Calculated properties

crystal; space group; case; theory; result
LiAgF4; P21/c; (001) surface, 4.0 Å film; PBE+D3(BJ); ionization potential 8.45 eV
MnCoP; Pnma; (010) facet, 5.1 Å film; PBEsol; E_surf 2.51 J m⁻²